r²SCAN+rVV10 gives a nanosheet of rhombohedral NiBr₂ [R3̄m, #166] (3-layer-thick film) an average nearest-neighbour interatomic distance of 2.536 Å, a thickness between the outermost atoms of 15.09 Å and an average interlayer distance d of 6.125 Å.